DFT results

At the r2SCAN+rVV10 level, monoclinic SrLaY<sub>2</sub>Se<sub>4</sub> (strontium lanthanum yttrium selenide) (P2/m) shows a mean Bader basin volume (Sr) of 18.6 Å³, a mean Bader basin volume (La) of 23.9 Å³, a mean Bader basin volume (Y) of 16.3 Å³ and a mean Bader basin volume (Se) of 33.4 Å³. At the r²SCAN level, tetragonal AgAuO<sub>2</sub> (silver gold oxide) (I4<sub>1</sub>22) shows a mean Bader basin volume (Ag) of 18.5 Å³, a mean Bader basin volume (Au) of 18.9 Å³ and a mean Bader basin volume (O) of 11.1 Å³. At the r²SCAN level, monoclinic intermetallic La<sub>7</sub>Rh<sub>4</sub>Ir (Cm) shows a mean Bader basin volume (La) of 25.1 Å³, a mean Bader basin volume (Rh) of 31.5 Å³ and a mean Bader basin volume (Ir) of 32.4 Å³. According to r²SCAN, Sc2MgPd5 (Pbam) has a mean Bader basin volume (Sc) of 10.2 Å³, a mean Bader basin volume (Mg) of 5.5 Å³ and a mean Bader basin volume (Pd) of 20.6 Å³.